DFT results

Ga<sub>3</sub>AlSbP<sub>2</sub>N (#25)
functional: HSE
K<sub>0</sub>: 88 GPa

BaPbZnO2Br2 (Cm)
functional: SevenNet-l3i5 (machine-learned potential)
K<sub>0</sub>: 19 GPa

NaNbS<sub>3</sub> (#148)
functional: SevenNet-0+D3(BJ) (machine-learned potential)
K<sub>0</sub>: 36 GPa

TaNbMoRh (#99)
functional: GGA-PBEsol
K<sub>0</sub>: 242 GPa

MgZn<sub>3</sub>Ge<sub>4</sub>As<sub>8</sub> (#1)
functional: PET-OMat-S (machine-learned potential)
K<sub>0</sub>: 56 GPa

ZrTa<sub>5</sub>Pt<sub>2</sub> (#115)
functional: EAM (force field)
K<sub>0</sub>: 174 GPa

NaRbK2OI2 (I4mm)
functional: GGA-PBEsol
K<sub>0</sub>: 15 GPa

Ba<sub>2</sub>Sr<sub>2</sub>Zn<sub>4</sub>Si<sub>3</sub>Ge (#107)
functional: GGA-PBEsol
K<sub>0</sub>: 42 GPa

BaHN (#62)
functional: GGA-PBEsol
K<sub>0</sub>: 26 GPa

Ni<sub>10</sub>SnSi (#12)
functional: GGA-PBEsol
K<sub>0</sub>: 216 GPa

WSi (#129)
functional: r²SCAN
K<sub>0</sub>: 256 GPa

Li<sub>2</sub>Nb<sub>2</sub>Se<sub>3</sub>Te (#156)
functional: LDA
K<sub>0</sub>: 72 GPa

Ag<sub>5</sub>Sn (#155)
functional: MACE-MPA-0 (machine-learned potential)
K<sub>0</sub>: 64 GPa

K<sub>2</sub>InBiCl<sub>6</sub> (#146)
functional: SevenNet-l3i5 (machine-learned potential)
K<sub>0</sub>: 14 GPa

Ti<sub>6</sub>Zn<sub>4</sub>AlCd (#12)
functional: PET-OMat-S (machine-learned potential)
K<sub>0</sub>: 103 GPa

In<sub>5</sub>SnBi<sub>2</sub>SbTe (#1)
functional: MACE-MPA-0+D3(BJ) (machine-learned potential)
K<sub>0</sub>: 39 GPa